transition-state theory on HSE06-D3(BJ)//r2SCAN+rVV10 gives tetrakis(dimethylamido)hafnium adsorbed on a full inhibitor layer of butyl(dimethylamino)dimethylsilane (bound by SiMe2(nBu)(NMe2) + H* → SiC6H15* + C2H7N; 2.1 per nm²), less one molecule per cell, on amorphous SiO2 with 4.1 OH per nm² (1.45 nm² cell) (remark: not checked against measurements; one patch of a glass that a learned potential made; the slab has a lower form; with estimated vibrations) an Arrhenius E<sub>des</sub> for intact molecular desorption at 250 °C of 1.09 eV, a lg(k<sub>des</sub>/s⁻¹), molecular desorption, T = 150 °C of 6.1, a lg(k<sub>des</sub>/s⁻¹), molecular desorption, T = 250 °C of 8.6 and a lg(k<sub>des</sub>/s⁻¹), molecular desorption, T = 350 °C of 10.3.
DFT-r2SCAN gives a Zn atom (bonded to 4 O; 2.84 Å from the defect) at an O vacancy holding two H (charge +2; as one H on metal and a hydroxyl; the missing O was bonded to 3 In and 1 Zn; nearest metals Zn at 2.1 Å, In at 2.1 Å, In at 2.2 Å, In at 2.7 Å and Zn at 2.8 Å) in indium zinc oxide (amorphous, 1 In per 3 Zn) (remark: such values missed their lab check; a learned potential made the glass; the sign means little, as η is near 1) a ⁶⁷Zn quadrupole coupling C_Q (eQV_zz/h) of 16.4 MHz and an asymmetry η<sub>Q</sub> of the quadrupole coupling tensor of 0.97.
HISS gives a near-interface Ge dangling bond backed by three Ge, GeO<sub>2</sub> on Ge(001) (1.5 Å into the Ge from interface 2, total charge 0, reaction: Ge• + H2O → Ge-OH + H) (remark: one path at one site in one model; the released atom ends up bonded, not free; an end point may not be fully relaxed; the path dips below its end; not checked against measurements) a FS energy referenced to the separated reactants, neutral dangling bond and gas-phase H<sub>2</sub>O of 1.17 eV.
LAK on r2SCAN geometries predicts that a Ga atom (bonded to 4 O; 3.15 Å from the defect) at an O vacancy holding two H (charge +2; as one H on metal and a hydroxyl; the missing O was bonded to 2 In, 1 Ga and 1 Zn; nearest metals Ga at 1.7 Å, Zn at 2.0 Å, In at 2.6 Å, In at 2.9 Å and Ga at 3.1 Å) in InGaZnO<sub>4</sub> in a low-density amorphous state at 5.53 g/cm³ (remark: such values missed their lab check; a learned potential made the glass) has a nuclear quadrupole coupling constant C_Q of ⁷¹Ga of -25.2 MHz.
optB88-vdW//r2SCAN+rVV10 gives tetrakis(dimethylamido)molybdenum adsorbed on amorphous Si3N4 with 4.3 NH2 and 4.3 NH per nm² (1.16 nm² cell) (remark: not checked against measurements; one patch of a glass that a learned potential made; the reference surface relaxed to a lower form; the slab has a lower form) a molecular adsorption energy (negative if bound) of -1.03 eV.
rev-vdW-DF2 gives the (201) facet of CoSi (P2<sub>1</sub>3) (outer planes as cut: Co/Co/Co/Si at depths of 0.0/0.4/0.6/0.8 Å) (remark: not checked against measurements) a specific surface energy (at mid-range chemical potentials) of 3.0 J/m², a specific surface energy (Si-poor limit) of 2.8 J/m² and a specific surface energy (Si-rich limit) of 3.1 J/m².
RPBE on PBEsol geometries predicts that W solute substituting for Cu at the edge dislocation with Burgers vector 1/2⟨110⟩ in Cu (Fm-3m) (b = 1/2⟨110⟩, line direction ⟨112⟩, slip plane (111), defect spacing of 8.7 Å along the line) (remark: the same calculation in r2SCAN missed its lab check) has a dislocation binding energy E<sub>b</sub> (E<sub>b</sub> > 0 means attraction) of 0.09 eV.
harmonic transition-state theory on rev-vdW-DF2 predicts that the surface reaction CH<sub>3</sub>_ads → CH<sub>2</sub>_ads + H_ads on single-crystal Mo(111) (remark: this method missed its lab check on barriers) has a 200 °C forward rate constant, log10(k/s⁻¹) of 6.7, a 300 °C forward rate constant, log10(k/s⁻¹) of 7.8, a 400 °C forward rate constant, log10(k/s⁻¹) of 8.6 and a 300 °C reverse rate constant per site at unit coverages, log10(k/s⁻¹) of 5.9.